Formula & Space group & Case & Theory & Remark & Result \\
\hline
β-Ga$_2$O$_3$ & - & point defect N$_\text{O}$, O site in a shell of 3 Ga, mean radius 1.91 Å, charge states +3 and +2 with net moments of 0 μB and 1 μB respectively, the +3 state being metastable & HISS & one charge is never the lowest (negative U); a lower electronic state was found; this method missed its lab check & transition level above valence band (+3/+2) 1.18 eV; transition level below conduction band (+3/+2) 4.21 eV \\
2H-S$_2$W & - & point defect Ga$_\text{W}$ & r2SCAN+rVV10 with HSE06 band edges & a lower state may be missing; this method missed its lab check & transition level above valence band (0/-1) 0.51 eV; transition level below conduction band (0/-1) 1.07 eV; transition level above valence band (-1/-2) 0.97 eV; transition level below conduction band (-1/-2) 0.61 eV \\
triclinic Ge$_4$SSe$_3$ & P$\bar{1}$ & point defect C$_\text{S}$, atomically ordered alloy & r2SCAN+rVV10 with HSE06 band edges & - & transition level above valence band (0/-2) 0.26 eV; transition level below conduction band (0/-2) 1.19 eV \\
orthorhombic N$_2$OSi$_2$ & Cmc2$_1$ & point defect Cu$_\text{Si}$, most favourable atomic arrangement for each defect charge & r²SCAN & not checked against measurements & transition level above valence band (-1/-2) 2.42 eV; pressure coefficient of the transition level's height above the valence band (-1/-2) 35 meV/GPa; pressure coefficient of the transition level's depth below the conduction band (-1/-2) 31 meV/GPa \\
wurtzite BeO & - & point defect N$_\text{O}$ & G0W0@r2SCAN + r2SCAN relaxation energies & the host's gap may be too narrow; not converged with the cell's size; not checked against measurements & transition level above valence band (0/-1) 3.49 eV \\
zinc-blende CdTe & F-43m & Sn on Te's site & r2SCAN+rVV10 with HSE06 band edges & spin-orbit coupling matters here, and is left out; may be too deep & transition level above valence band (+2/0) 0.48 eV; transition level below conduction band (+2/0) 1.10 eV \\
Mg adsorbed on free-standing single-layer h-BN & - & - & r2SCAN+rVV10 & such values missed their lab check & transition level above valence band (+1/0) 0.88 eV; transition level relative to the vacuum level (+1/0) -5.16 eV \\
cubic O$_3$Sc$_2$ & - & point defect F$_\text{O}$, most favourable atomic arrangement for each defect charge & DD-r2SCAN & not checked against measurements & transition level above valence band (+1/0) 5.90 eV; pressure coefficient of the transition level's height above the valence band (+1/0) 16 meV/GPa; pressure coefficient of the transition level's depth below the conduction band (+1/0) -8 meV/GPa \\
rutile O$_2$Sn & - & point defect N$_\text{O}$ & r2SCAN with HSE06 band edges & the host's gap may be too narrow; the carriers probably lie mostly on the host's atoms; this method missed its lab check & transition level above valence band (0/-1) 2.59 eV; transition level below conduction band (0/-1) 0.26 eV \\
YAG (Al$_5$O$_{12}$Y$_3$) & - & point defect Ru$_\text{Al}$, at the 16a Wyckoff position with 6 O nearest neighbours, average distance 1.92 Å & DD-RSH-CAM & less sure for a partly filled d or f shell; the host's gap may be too wide & transition level above valence band (+2/+1) 2.51 eV; transition level below conduction band (+2/+1) 5.58 eV; transition level above valence band (+1/0) 3.96 eV; transition level below conduction band (+1/0) 4.12 eV; transition level above valence band (0/-1) 5.51 eV; transition level below conduction band (0/-1) 2.58 eV \\
zinc-blende AlAs & F$\bar{4}$3m & point defect P$_\text{Al}$ & DD-RSH-CAM & - & transition level above valence band (+2/+1) 0.90 eV; transition level below conduction band (+2/+1) 1.33 eV; transition level above valence band (+1/0) 1.31 eV; transition level below conduction band (+1/0) 0.92 eV; transition level above valence band (0/-1) 2.06 eV; transition level below conduction band (0/-1) 0.18 eV \\
cubic GaP & - & (Si$_\text{Ga}$ + O$_\text{P}$) complex, most favourable atomic arrangement for each defect charge & HSE06 & the pair may not be bound; not checked against measurements & transition level above valence band (+2/0) 0.93 eV; pressure coefficient of the transition level's height above the valence band (+2/0) -47 meV/GPa; pressure coefficient of the transition level's depth below the conduction band (+2/0) 28 meV/GPa \\